DFT results

Se4Te3Y4 in C2/m / r2SCAN+SOC / undoped conductivity over relaxation time (best conducting, 900 K): 0.0028 ×10¹⁸ per Ω m s / undoped conductivity over relaxation time (second, 900 K): 0.00063 ×10¹⁸ per Ω m s / undoped conductivity over relaxation time (third, 900 K): 0.00045 ×10¹⁸ per Ω m s
LaRhO3 in Pnma / r2SCAN+SOC (remark: The undoped crystal's own electrons and holes change the coefficient by 10 μV/K or more up to 10¹⁸ per cm³ at 600 K and up to 10¹⁹ at 900 K, and the second set's often at heavier doping and lower temperature too. Those values, of which some even have their sign reversed, hang on the gap, and on giving electrons and holes the same relaxation time. r2SCAN usually makes a gap too narrow. HSE06 gives these bands a gap of 2.12 eV) / undoped conductivity over relaxation time (a, 600 K): 0.0037 ×10¹⁸ per Ω m s / undoped conductivity over relaxation time (a, 900 K): 0.11 ×10¹⁸ per Ω m s / undoped conductivity over relaxation time (b, 600 K): 0.0037 ×10¹⁸ per Ω m s / undoped conductivity over relaxation time (b, 900 K): 0.10 ×10¹⁸ per Ω m s / undoped conductivity over relaxation time (c, 600 K): 0.0040 ×10¹⁸ per Ω m s / undoped conductivity over relaxation time (c, 900 K): 0.11 ×10¹⁸ per Ω m s